First-principles data

formula & symmetry & system & theory & remark & surface energy σ [J/m2] \\
\hline
triclinic CuK$_5$O$_4$ (0 0 1) surface & #2 & - & r2SCAN+U & - & 0.22 \\
NiNb2O6 & P21/c & (11-1) surface & r2SCAN+U & - & 1.04 \\
triclinic Cs$_2$HfLiNaO$_4$ (1 0 $\bar{1}$) surface & #2 & - & r2SCAN & - & 0.34 \\
orthorhombic Ca$_2$Pb (2 1 0) surface & #62 & - & r2SCAN & - & 0.70 \\
monoclinic Ge$_5$O$_{12}$Pb (1 1 0) surface & #3 & - & r2SCAN & - & 1.20 \\
epsilon-MoO$_3$ (0 0 1) surface & - & - & r2SCAN+D4 & - & 0.17 \\
K2PrSbS4 & C2, #5 & (001) surface plane & r2SCAN & may be polar & 0.65 \\
(SF3)(BF4) & I222 & (310) surface & r2SCAN+rVV10 & - & 0.06 \\